Computed values

Crystal, Case, Theory, Remark, Size of the quadrupole coupling C_Q of ²H (mean over 15 sites) [MHz], Size of the quadrupole coupling C_Q of ²H (lowest of 15 sites) [MHz], Size of the quadrupole coupling C_Q of ²H (highest of 15 sites) [MHz], Scatter (1σ) of the size of the quadrupole coupling C_Q of ²H (over 15 sites) [MHz], Size of the quadrupole coupling C_Q of ²H (mean over the 4 sites where its O is bonded to 1 In and 1 Ga) [MHz], "Size of the quadrupole coupling C_Q of ²H (mean over the 3 sites where its O is bonded to 1 In, 1 Ga and 1 Zn) [MHz]"
amorphous InGaZnO4, hydroxyl's H at an O vacancy holding two H (charge +2), LAK on r²SCAN geometries, "such values missed their lab check, which had only other elements; a learned potential made the glass; some sites aren't minima in HSE06; some sites include a lasting rearrangement of the glass", 0.217, 0.097, 0.312, 0.068, 0.167, 0.246